First-principles data

We ran DFT (r2SCAN) on La₃NiIr (C2/m) and found that its electrons per atom (filled shells, La 5d) is 2.1, its band centre from the Fermi level (filled shells, La 5d) is -2.01 eV, its electrons per atom (filled shells, La 4f) is 0.2, its band centre from the Fermi level (filled shells, La 4f) is -2.00 eV, its electrons per atom (filled shells, Ni 3d) is 8.9 and its band centre from the Fermi level (filled shells, Ni 3d) is -1.94 eV.